Relaxed structures from a DFT study of the As vacancy at the Ga core of the perfect 60° dislocation in GaAs (F-43m)

They can include metastable forms and reference structures, such as a clean host or a free molecule. Learned potentials proposed many of the starting structures, and made any amorphous part.

The defect in the dipole's cell (As287Ga288, charge -1), relaxed in r2SCAN:
575
Lattice="18.9511 -19.7375 -0.8986 22.6495 19.7375 0.508 0 0 16.0337" pbc="T T T"
As 24.907 -0.363 -0.237
As 23.058 -3.669 0.001
Ga 18.344 -2.875 -0.004
Ga 25.371 -2.798 -0.025
Ga 23.204 -6.131 0.13
As 16.106 -3.751 0.086
As 20.642 -16.853 0.21
Ga 23.024 -16.014 0.206
As 23.191 -13.545 0.235
Ga 25.556 -12.745 0.248
As 25.615 -10.25 0.226
Ga 20.936 -9.431 0.218
As 20.894 -6.97 0.158
As 27.973 -6.876 0.193
Ga 16.27 -6.192 0.223
As 30.372 -3.423 0.186
Ga 16.111 -16.029 0.267
As 16.269 -13.576 0.326
Ga 18.577 -12.73 0.264
As 18.629 -10.274 0.264
Ga 27.959 -9.401 0.261
Ga 30.32 -5.965 0.275
Ga 14.063 -9.483 0.388
As 14.013 -7.06 0.39
Ga 11.647 -3.026 0.413
As 11.138 -0.651 0.381
As 11.78 -10.295 0.514
Ga 32.845 -2.794 0.499
Ga 9.475 -6.38 0.62
As 7.164 -7.064 0.724
As 9.473 -3.995 0.743
As 40.422 -0.432 0.662
Ga 35.917 0.451 0.706
As 33.467 -0.355 0.778
As 36.44 2.873 0.839
Ga 5.173 -2.858 0.877
Ga 1.196 0.447 1.047
Ga 34.428 7.036 0.97
As 5.708 -0.439 1.073
Ga 8.135 0.332 1.066
As 8.82 2.747 1.138
Ga 32.082 3.959 1.068
As 32.117 6.349 1.061
As 29.863 3.088 1.161
As 11.313 6.009 1.248
Ga 27.57 7.036 1.221
Ga 29.813 10.262 1.161
Ga 11.357 3.456 1.265
Ga 13.652 6.926 1.326
As 13.659 9.447 1.275
As 27.527 9.466 1.253
Ga 16.004 10.27 1.349
Ga 25.335 13.586 1.343
Ga 25.421 3.788 1.428
As 18.403 6.153 1.408
As 25.296 6.222 1.369
Ga 20.71 6.984 1.405
As 20.669 9.446 1.378
Ga 22.973 10.286 1.353
As 23.029 12.743 1.382
As 16.069 12.758 1.354
Ga 18.427 13.556 1.397
As 25.506 16.04 1.421
As 14.446 -0.542 1.546
As 16.25 2.835 1.462
As 23.199 2.874 1.51
Ga 18.554 3.686 1.49
As 18.623 16.022 1.455
Ga 20.995 16.867 1.465
As 21.381 -0.425 1.744
Ga 16.678 0.387 1.666
Ga 23.647 0.434 1.705
As 28.262 -0.361 1.79
As 19.537 -3.704 2.02
As 26.625 -3.633 2.045
Ga 21.817 -2.864 1.973
Ga 14.936 -2.928 2.072
Ga 28.978 -2.742 2.123
Ga 30.231 0.903 2.125
Ga 19.531 -16.015 2.221
Ga 22.039 -12.721 2.239
As 22.097 -10.255 2.226
Ga 24.429 -9.432 2.221
As 17.43 -7.006 2.226
As 24.4 -6.957 2.154
Ga 19.71 -6.158 2.154
Ga 26.729 -6.106 2.178
As 17.191 -16.877 2.259
As 19.707 -13.556 2.261
Ga 15.178 -12.725 2.348
As 29.118 -10.301 2.287
Ga 17.487 -9.452 2.275
As 31.485 -6.887 2.308
As 15.201 -10.291 2.376
Ga 12.872 -6.267 2.412
As 12.753 -3.854 2.398
Ga 10.635 -9.526 2.542
Ga 33.86 -6.127 2.456
As 34.024 -3.642 2.507
As 10.615 -7.127 2.599
Ga 36.45 -2.872 2.568
As 36.968 -0.437 2.693
Ga 39.351 0.427 2.676
Ga 6.078 -6.216 2.753
Ga 8.463 -3.1 2.79
Ga 32.534 0.746 2.826
As 6.161 -3.782 2.854
Ga 35.456 3.795 2.874
As 35.536 6.215 2.949
As 2.269 -0.413 3.046
As 33.17 3.087 3.007
As 9.047 -0.73 3.092
Ga 4.649 0.44 3.075
As 5.201 2.869 3.106
Ga 7.651 3.628 3.136
Ga 30.985 7.107 3.094
As 30.962 9.51 3.149
Ga 28.744 3.9 3.179
As 7.758 6.123 3.159
As 28.707 6.307 3.235
Ga 10.138 6.904 3.23
As 12.664 2.707 3.308
Ga 12.492 10.324 3.259
Ga 26.4 10.292 3.275
As 26.431 12.732 3.327
Ga 13.147 0.235 3.429
As 26.58 2.914 3.422
Ga 14.987 3.636 3.423
As 14.877 6.123 3.354
As 21.878 6.165 3.416
Ga 17.206 6.965 3.398
Ga 24.153 7.027 3.373
As 17.181 9.443 3.361
As 24.108 9.473 3.356
Ga 19.51 10.265 3.382
As 19.576 12.731 3.398
Ga 21.903 13.57 3.395
Ga 24.436 16.889 3.441
As 19.759 2.861 3.522
Ga 22.033 3.706 3.495
As 22.099 16.028 3.459
As 17.903 -0.443 3.717
Ga 20.166 0.414 3.706
Ga 27.049 0.492 3.725
As 24.821 -0.424 3.774
As 23.028 -3.697 4.014
Ga 18.346 -2.876 4.002
Ga 25.338 -2.857 4.007
Ga 23.19 -6.158 4.144
As 16.108 -3.751 4.093
As 20.639 -16.854 4.218
Ga 23.021 -16.018 4.214
As 23.187 -13.551 4.243
As 25.609 -10.264 4.236
Ga 20.931 -9.442 4.229
As 20.881 -6.983 4.169
As 27.964 -6.909 4.209
Ga 16.273 -6.191 4.231
As 30.347 -3.438 4.202
Ga 16.117 -16.032 4.281
As 16.273 -13.578 4.337
Ga 25.553 -12.755 4.258
Ga 18.577 -12.734 4.275
As 18.625 -10.279 4.275
Ga 27.956 -9.426 4.275
Ga 30.31 -5.989 4.282
Ga 14.068 -9.48 4.396
As 14.016 -7.058 4.398
Ga 11.647 -3.021 4.424
As 11.137 -0.647 4.391
As 11.784 -10.291 4.523
Ga 32.873 -2.751 4.503
Ga 9.475 -6.374 4.632
As 7.163 -7.055 4.737
As 40.425 -0.432 4.671
As 33.508 -0.328 4.748
Ga 35.908 0.444 4.709
As 9.473 -3.99 4.754
Ga 5.174 -2.86 4.885
As 36.456 2.867 4.853
Ga 32.12 3.968 5.039
Ga 34.435 7.041 4.977
As 5.707 -0.44 5.082
Ga 8.135 0.33 5.075
Ga 1.196 0.446 5.056
As 8.818 2.746 5.146
As 32.123 6.356 5.078
As 29.886 3.113 5.175
Ga 29.813 10.273 5.178
Ga 11.355 3.455 5.273
As 11.312 6.008 5.256
Ga 13.651 6.923 5.335
Ga 27.554 7.071 5.259
As 13.659 9.443 5.283
As 27.52 9.491 5.272
Ga 25.444 3.74 5.422
As 18.402 6.153 5.416
As 25.305 6.19 5.365
Ga 20.708 6.984 5.414
As 20.67 9.447 5.386
Ga 16.004 10.267 5.357
Ga 22.972 10.295 5.365
As 23.029 12.749 5.391
As 16.072 12.755 5.362
Ga 18.429 13.556 5.406
Ga 25.339 13.58 5.351
As 25.507 16.036 5.429
As 16.248 2.834 5.471
As 23.204 2.863 5.513
Ga 18.551 3.686 5.501
As 18.627 16.021 5.465
Ga 20.998 16.867 5.474
As 14.445 -0.544 5.555
Ga 16.677 0.385 5.675
Ga 23.619 0.421 5.737
As 21.361 -0.436 5.756
As 28.268 -0.357 5.779
As 19.527 -3.712 6.031
Ga 21.805 -2.875 5.991
As 26.61 -3.647 6.068
Ga 14.938 -2.929 6.081
Ga 28.956 -2.762 6.128
Ga 30.257 0.902 6.078
Ga 19.532 -16.017 6.233
Ga 22.038 -12.725 6.249
As 22.094 -10.26 6.237
Ga 24.426 -9.441 6.231
As 17.425 -7.01 6.236
As 24.394 -6.967 6.167
Ga 19.704 -6.165 6.166
Ga 26.723 -6.124 6.191
As 17.195 -16.879 6.272
As 19.706 -13.559 6.273
As 29.118 -10.312 6.3
Ga 17.483 -9.456 6.285
As 31.482 -6.891 6.316
Ga 15.175 -12.729 6.357
As 15.199 -10.295 6.385
Ga 12.872 -6.268 6.421
As 12.754 -3.854 6.407
Ga 33.859 -6.129 6.459
As 34.024 -3.646 6.508
Ga 10.636 -9.526 6.552
As 10.615 -7.127 6.609
Ga 36.454 -2.867 6.576
As 36.977 -0.435 6.694
Ga 39.352 0.425 6.686
Ga 6.077 -6.216 6.768
Ga 8.462 -3.1 6.802
Ga 32.562 0.721 6.791
As 6.16 -3.782 6.866
Ga 35.449 3.786 6.877
As 33.162 3.077 7.003
As 35.534 6.208 6.957
As 9.047 -0.731 7.103
As 2.267 -0.412 7.056
Ga 4.647 0.438 7.085
As 5.199 2.868 7.115
Ga 7.65 3.625 7.145
Ga 30.987 7.106 7.11
Ga 28.75 3.897 7.211
As 7.757 6.118 7.169
As 28.709 6.306 7.247
Ga 10.138 6.897 7.241
As 30.963 9.509 7.161
As 12.663 2.706 7.317
Ga 12.491 10.319 7.266
Ga 26.399 10.291 7.302
As 26.43 12.731 7.343
Ga 13.146 0.234 7.439
As 26.583 2.915 7.434
Ga 14.986 3.633 7.432
As 14.877 6.119 7.362
As 21.878 6.161 7.421
Ga 17.205 6.963 7.407
Ga 24.155 7.017 7.368
As 17.182 9.441 7.37
As 24.109 9.465 7.357
Ga 19.51 10.264 7.39
As 19.577 12.731 7.407
Ga 21.904 13.572 7.405
Ga 24.437 16.889 7.449
As 19.761 2.86 7.528
Ga 22.037 3.702 7.504
As 22.1 16.03 7.469
As 17.898 -0.445 7.728
Ga 20.16 0.412 7.722
Ga 27.045 0.494 7.724
As 24.818 -0.425 7.783
As 23.023 -3.698 8.028
Ga 18.344 -2.878 8.016
Ga 25.332 -2.857 8.034
As 16.106 -3.754 8.104
As 20.64 -16.855 8.229
Ga 23.022 -16.019 8.225
As 25.608 -10.265 8.247
Ga 20.928 -9.444 8.239
As 20.878 -6.985 8.179
As 27.962 -6.91 8.222
Ga 16.27 -6.194 8.241
Ga 23.187 -6.16 8.157
As 30.344 -3.437 8.201
Ga 16.109 -16.035 8.289
As 16.267 -13.581 8.348
As 23.188 -13.551 8.253
Ga 25.553 -12.755 8.268
Ga 18.573 -12.737 8.285
As 18.622 -10.282 8.285
Ga 27.956 -9.427 8.286
Ga 30.308 -5.989 8.288
Ga 14.064 -9.484 8.405
As 14.014 -7.062 8.408
Ga 11.646 -3.025 8.433
As 11.138 -0.65 8.4
As 11.781 -10.297 8.532
Ga 32.875 -2.754 8.501
Ga 9.474 -6.379 8.642
As 7.163 -7.064 8.748
As 40.422 -0.431 8.685
As 33.514 -0.339 8.738
Ga 35.908 0.438 8.704
As 9.472 -3.995 8.763
Ga 5.172 -2.858 8.895
As 36.448 2.862 8.861
Ga 32.108 3.951 9.036
Ga 34.428 7.034 8.981
As 5.707 -0.439 9.091
Ga 8.135 0.331 9.085
Ga 1.195 0.445 9.068
As 32.12 6.343 9.09
As 8.818 2.746 9.156
As 29.869 3.128 9.214
Ga 29.812 10.262 9.193
Ga 11.355 3.455 9.283
As 11.312 6.008 9.268
Ga 13.652 6.921 9.342
Ga 27.568 7.032 9.293
As 13.66 9.44 9.29
As 27.526 9.464 9.291
Ga 25.439 3.768 9.429
As 18.403 6.151 9.424
As 25.299 6.205 9.366
Ga 20.71 6.982 9.421
As 20.669 9.445 9.394
Ga 16.005 10.267 9.364
Ga 22.973 10.286 9.37
As 23.029 12.743 9.399
As 16.072 12.755 9.367
Ga 18.429 13.556 9.413
Ga 25.336 13.586 9.362
As 25.505 16.04 9.439
As 16.249 2.833 9.479
As 23.207 2.866 9.517
Ga 18.554 3.684 9.509
As 18.629 16.022 9.473
Ga 20.999 16.868 9.484
As 14.445 -0.546 9.565
Ga 16.677 0.384 9.687
As 21.368 -0.431 9.764
As 28.234 -0.353 9.759
Ga 23.632 0.426 9.761
As 19.532 -3.71 10.043
Ga 21.811 -2.868 10.009
Ga 30.223 0.889 10.043
As 26.613 -3.636 10.086
Ga 14.935 -2.932 10.09
Ga 28.96 -2.742 10.126
Ga 19.531 -16.016 10.242
As 22.096 -10.258 10.246
Ga 24.427 -9.434 10.24
As 17.425 -7.012 10.246
As 24.396 -6.96 10.179
Ga 19.705 -6.163 10.178
Ga 26.724 -6.109 10.201
As 17.191 -16.878 10.28
As 19.707 -13.558 10.281
Ga 22.039 -12.723 10.258
As 29.118 -10.304 10.313
Ga 17.48 -9.458 10.296
As 31.487 -6.894 10.318
Ga 15.166 -12.733 10.367
As 15.194 -10.3 10.395
Ga 12.868 -6.274 10.431
As 12.752 -3.86 10.416
Ga 33.861 -6.129 10.465
As 34.03 -3.644 10.511
Ga 10.629 -9.538 10.561
As 10.613 -7.137 10.618
Ga 36.453 -2.871 10.583
As 36.961 -0.436 10.704
Ga 39.345 0.426 10.7
Ga 32.521 0.718 10.741
Ga 6.076 -6.215 10.775
Ga 8.462 -3.1 10.809
As 6.16 -3.782 10.873
Ga 35.434 3.781 10.882
As 33.149 3.05 11
As 35.523 6.199 10.965
As 9.047 -0.731 11.111
As 2.269 -0.412 11.066
Ga 4.648 0.44 11.094
As 5.201 2.869 11.125
Ga 30.973 7.082 11.125
Ga 7.651 3.628 11.155
As 7.758 6.122 11.18
As 30.961 9.488 11.174
As 12.665 2.706 11.326
As 28.718 6.237 11.281
Ga 10.138 6.903 11.252
Ga 12.494 10.32 11.27
Ga 26.397 10.293 11.303
As 26.428 12.733 11.348
Ga 13.146 0.233 11.447
As 26.563 2.937 11.414
Ga 14.988 3.635 11.441
Ga 28.793 3.803 11.352
As 14.877 6.121 11.371
As 21.878 6.161 11.429
Ga 17.207 6.964 11.415
Ga 24.156 7.014 11.382
As 17.181 9.442 11.378
As 24.109 9.463 11.366
Ga 19.51 10.264 11.398
As 19.575 12.731 11.415
Ga 21.903 13.568 11.413
As 19.762 2.858 11.536
Ga 22.04 3.701 11.509
As 22.099 16.027 11.478
Ga 24.435 16.89 11.459
As 17.903 -0.446 11.738
Ga 20.168 0.411 11.733
As 24.864 -0.382 11.785
Ga 27.116 0.551 11.791
As 23.05 -3.674 12.039
Ga 18.34 -2.881 12.024
As 16.102 -3.76 12.112
Ga 25.361 -2.803 12.062
As 20.641 -16.853 12.237
Ga 23.023 -16.015 12.233
Ga 20.934 -9.434 12.248
As 20.891 -6.974 12.189
As 27.969 -6.885 12.232
Ga 16.261 -6.204 12.249
Ga 23.199 -6.135 12.169
As 30.362 -3.453 12.199
Ga 16.112 -16.031 12.298
As 23.19 -13.546 12.262
Ga 18.577 -12.732 12.293
Ga 25.555 -12.747 12.278
As 18.628 -10.277 12.293
As 25.612 -10.253 12.255
Ga 27.956 -9.407 12.298
Ga 30.318 -5.984 12.288
As 16.27 -13.578 12.354
Ga 14.041 -9.51 12.412
As 14.003 -7.081 12.416
Ga 11.646 -3.025 12.44
As 11.138 -0.65 12.408
As 11.754 -10.345 12.538
Ga 32.841 -2.808 12.503
Ga 9.474 -6.378 12.648
As 33.447 -0.355 12.704
As 40.422 -0.433 12.692
Ga 35.901 0.447 12.716
As 7.163 -7.061 12.754
As 9.472 -3.994 12.771
Ga 5.172 -2.858 12.903
As 36.442 2.869 12.867
Ga 31.946 3.778 13.006
Ga 34.371 6.971 12.986
As 5.708 -0.44 13.099
Ga 8.136 0.331 13.093
Ga 1.196 0.447 13.076
As 32.061 6.214 13.089
As 29.82 2.601 13.243
As 8.82 2.746 13.164
Ga 29.811 10.266 13.195
Ga 11.357 3.456 13.291
As 11.313 6.009 13.275
Ga 27.567 7.053 13.278
As 13.659 9.446 13.3
As 27.523 9.478 13.292
Ga 25.44 3.754 13.432
As 18.403 6.152 13.433
As 25.303 6.2 13.378
Ga 13.652 6.926 13.352
Ga 20.711 6.982 13.428
As 20.669 9.445 13.402
Ga 16.004 10.269 13.373
Ga 22.973 10.286 13.379
As 23.029 12.743 13.407
As 16.069 12.757 13.377
Ga 18.427 13.555 13.422
Ga 25.335 13.584 13.368
As 25.506 16.039 13.447
As 16.251 2.834 13.488
As 23.204 2.868 13.528
Ga 18.556 3.684 13.516
As 18.624 16.021 13.484
Ga 20.996 16.866 13.493
As 14.446 -0.545 13.572
Ga 28.512 0.02 13.734
Ga 16.678 0.385 13.693
As 21.386 -0.424 13.775
Ga 23.656 0.429 13.757
As 19.533 -3.706 14.049
Ga 21.813 -2.863 14.008
As 26.757 -3.46 14.075
Ga 14.935 -2.932 14.097
Ga 29.202 -2.384 14.114
Ga 19.535 -16.01 14.249
Ga 24.449 -9.394 14.247
As 24.444 -6.904 14.182
Ga 19.706 -6.159 14.182
Ga 26.775 -5.982 14.2
As 17.194 -16.876 14.287
As 19.714 -13.549 14.288
Ga 22.048 -12.707 14.266
As 29.121 -10.302 14.317
As 22.114 -10.236 14.253
Ga 17.481 -9.454 14.3
As 17.426 -7.009 14.253
As 31.483 -6.882 14.333
Ga 15.17 -12.728 14.37
As 15.194 -10.295 14.401
Ga 12.868 -6.275 14.436
As 12.752 -3.861 14.422
Ga 33.859 -6.127 14.477
As 34.014 -3.641 14.527
Ga 10.628 -9.542 14.562
As 10.612 -7.14 14.622
Ga 36.443 -2.87 14.592
As 36.956 -0.433 14.713
Ga 39.346 0.428 14.703
Ga 6.076 -6.214 14.781
Ga 8.462 -3.1 14.817
Ga 32.973 0.772 14.78
As 6.16 -3.781 14.881
Ga 35.445 3.799 14.888
As 33.116 3.139 15.014
As 35.523 6.215 14.971
As 9.047 -0.731 15.119
As 2.27 -0.412 15.072
Ga 4.649 0.44 15.101
As 5.202 2.87 15.132
Ga 28.765 3.777 15.128
Ga 30.967 7.073 15.102
Ga 7.652 3.628 15.162
As 7.76 6.123 15.186
As 28.718 6.217 15.239
As 30.96 9.481 15.169
As 12.665 2.706 15.333
Ga 10.139 6.904 15.258
Ga 12.493 10.329 15.283
Ga 26.396 10.297 15.308
Ga 14.988 3.636 15.448
As 14.877 6.122 15.38
As 21.878 6.165 15.439
Ga 17.207 6.965 15.423
Ga 24.156 7.014 15.386
As 17.181 9.443 15.387
As 24.109 9.463 15.375
Ga 19.51 10.264 15.406
As 19.575 12.73 15.424
As 26.428 12.735 15.356
Ga 21.903 13.568 15.421
Ga 13.147 0.234 15.455
As 19.764 2.862 15.546
As 26.538 2.975 15.478
Ga 22.041 3.707 15.515
As 22.099 16.027 15.486
Ga 24.435 16.89 15.466
As 17.905 -0.441 15.744
Ga 20.169 0.414 15.734
Ga 27.163 0.582 15.664
